## Al1 Rh1 (space group Pm3̄m, no. 221), tungsten impurity atoms dissolved, rich limits from the elemental reference phases or the onset of spontaneous vacancy formation, neglecting secondary compound phases
r2SCAN results
remark: this method missed its lab check
equilibrium activation energy of diffusion by Rh vacancies, from its most stable site (Rh-rich): 6.70 eV
equilibrium activation energy of diffusion by Al vacancies, from its most stable site (Rh-rich): 3.23 eV
equilibrium activation energy of diffusion by Rh vacancies, from its most stable site (Al-rich): 3.79 eV
equilibrium activation energy of diffusion by Al vacancies, from its most stable site (Al-rich): 7.45 eV

## Rh1 Si1 (space group Pnma, no. 62), molybdenum impurity atoms dissolved, rich limits from the elemental reference phases or the onset of spontaneous vacancy formation, neglecting secondary compound phases
PBEsol on r2SCAN geometries results
remark: the same calculation in r2SCAN missed its lab check; this route is in doubt
equilibrium activation energy of diffusion by Rh vacancies, from its most stable site (Rh-rich): 5.45 eV
equilibrium activation energy of diffusion by Rh vacancies, from its most stable site (Si-rich): 3.68 eV